Compound & Symmetry & System & Theory & Result \\
\hline
C14 ZrCr$_2$ & - & - & DFT-PBE & ΔE$_f$ -0.02 eV per atom \\
RbLuSn & P4/nmm & - & hybrid DFT (HSE06) & theoretical smallest direct gap 1.15 eV \\
KLa(O$_2$)$_2$ & I$\bar{4}$2d, no. 122 & - & DFT (r2SCAN) & cell volume per atom 17.1 A^3/atom \\
Lu$_2$Hf$_6$O$_{15}$ & P1, no. 1 & spin polarization neglected & r2SCANh & theoretical VBM–CBM gap 5.75 eV \\
Eu$_2$H$_3$I & P$\bar{3}$m1, no. 164 & - & r2SCAN+rVV10 & theoretical VBM–CBM gap 0.26 eV \\
MnBO$_3$ & Pnma, no. 62 & - & r2SCAN+U & current spin polarization along the optimal direction 0.0 %; max. AM spin splitting 0.00 eV; average altermagnetic (AM) splitting of opposite-spin bands 0.000 eV; altermagnetic (AM) stabilisation energy ΔE = min(E$_{non}$-AM) − min(E$_{AM}$) -5.1 meV per magnetic atom \\
CoPt$_4$SnSe$_{12}$ & C2/m, no. 12 & - & DFT (r2SCAN) & theoretical VBM–CBM gap 0.00 eV \\
MgAl$_2$SiAs$_4$ & Cmc2$_1$, no. 36 & - & hybrid DFT (HSE06) & theoretical smallest direct gap 1.39 eV \\
LaMnO$_4$ & I4$_1$/a, no. 88 & - & DFT-PBE & max. atomic moment 1.36 μB; saturation magnetization 0.00 T; magnetic energy difference ΔE = E$_{other}$ − E$_{FM}$ (lowest-energy other order) -7 meV per magnetic atom \\
LuFe$_2$Ga$_2$ & I4/mmm, no. 139 & - & DFT (r2SCAN) & cell volume per atom 16.1 A^3/atom \\
Li2CoGeO4 & Pmn21 & - & r2SCAN+U & magnetic moment 0.00 μB/atom \\
MnTeO$_3$ & Pnma, no. 62 & - & PBEsol+DMFT at 600 K & minimum of the magnetic-ion character at the VBM and at the CBM (DMFT, 0 if gapless or if the gap is set by a wide band) 10 %; mean long-time local moment on manganese in dynamical mean-field theory 4.9 μB \\
LiCuF$_4$ & P$\bar{3}$, no. 147 & - & DFT (r2SCAN) & cell volume per atom 10.1 A^3/atom \\
Li$_3$Y$_2$As$_2$P & R3m, no. 160 & - & hybrid DFT (HSE06) & theoretical VBM–CBM gap 0.20 eV \\
Li3La3Ir2O12 & P1 & - & DFT (r2SCAN) & ΔE$_f$ -2.27 eV per atom \\
CrZnSbTe & R3m & - & DFT (r2SCAN) & crystal density 6.02 g/cm³; E$_{coh}$ 2.59 eV per atom; DOS at E$_F$ 0.193 per eV per atom \\